First-principles data

- Ag2MnSnS4 [I-4]: r2SCAN meta-GGA largest atomic moment 4.17 μB, magnetisation 0.00 T, lead of parallel spins over the best other order -8 meV per magnetic atom
- Sc5Ge2Te2 [Cmce, orthorhombic]: r²SCAN+rVV10 (remark: the magnetic order is undecided) largest atomic moment 0.37 μB, magnetisation 0.12 T, size of the spin polarisation at Fermi level 15 %, lead of parallel spins over the best other order 2 meV per magnetic atom
- TaIr2 [Cmcm, orthorhombic]: r2SCAN meta-GGA (remark: the magnetic order is undecided) largest atomic moment 0.15 μB, magnetisation 0.05 T, size of the spin polarisation at Fermi level 31 %, lead of parallel spins over the best other order 1.2 meV per magnetic atom
- Ba2CrNbO6 [P6_3/mmc, hexagonal]: r2SCAN meta-GGA largest atomic moment 2.27 μB, magnetisation 0.00 T, lead of parallel spins over the best other order -81 meV per magnetic atom
- Hf2Mn3Ir [R-3m]: r2SCAN meta-GGA (remark: the magnetic order is undecided) largest atomic moment 3.09 μB, magnetisation 0.00 T, size of the spin polarisation at Fermi level 0.00 %, lead of parallel spins over the best other order -54 meV per magnetic atom
- Ni2Ir [Immm, orthorhombic]: r2SCAN meta-GGA largest atomic moment 0.86 μB, magnetisation 0.79 T, size of the spin polarisation at Fermi level 26 %, lead of parallel spins over the best other order 56 meV per magnetic atom
- CoIr3 [I4/mmm, tetragonal]: r2SCAN meta-GGA largest atomic moment 2.08 μB, magnetisation 0.57 T, size of the spin polarisation at Fermi level 22 %, lead of parallel spins over the best other order 5 meV per magnetic atom
- Th5CoSb3 [P6_3/mcm, hexagonal]: r²SCAN+rVV10 (remark: the magnetic order is undecided) largest atomic moment 0.71 μB, magnetisation 0.00 T, size of the spin polarisation at Fermi level 0.00 %, lead of parallel spins over the best other order -3 meV per magnetic atom